Computed values

Q: What does hybrid DFT (HSE06) give for tetragonal PdPtAl4 (#123)?
A: The calculated E_g is 0.0 eV.

Q: What does hybrid DFT (HSE06) give for orthorhombic Co3Al2Ge (#65)?
A: The calculated E_g is 0.0 eV.